At the PBEsol level, Ba₅O₄(O₂) (Cm, monoclinic) shows an energy of formation of -2.43 eV/atom.